Computed values

crystal & space group & theory & result \\
\hline
B2O3 & I-43d & r²SCAN & net magnetization 0.0 μB/atom \\
ScNiSn & F-43m & r²SCAN & density 6.40 g/cm3; decomposition energy (negative if stable) -19 meV atom⁻¹; cohesive energy E$_{c}$ 4.63 eV atom⁻¹; density of states at the Fermi level 1.05 per eV per atom \\
ordered Li$_{2}$Ge$_{0.5}$Si$_{0.5}$ & R3m, No. 160 & anisotropic Eliashberg theory in PBEsol & anisotropic Eliashberg T$_{c}$ 0.0 K \\
CuGePSe & R3m, No. 160 & r²SCAN & formation energy from the elements -0.2 eV atom⁻¹ \\
ThCaSbAs & R3m, No. 160 & r²SCAN, on the structure from HSE06, of the electrons alone, at long wavelengths & n$_{r2SCAN}$ 3.677; Δn (r2SCAN) 0.424 \\
BaPdSb2 & Cmcm & r²SCAN+rVV10 & cell volume per atom 28 A^3/atom \\
Ge$_{2}$Cl & P$\bar{3}$m1, No. 164 & r²SCAN+D4 & exfoliation energy (E$_{exf}$) 8.8 meV Å⁻² \\
Mg2TeI2 & R-3m & HSE06+D3 & formation energy from the elements -1.1 eV atom⁻¹ \\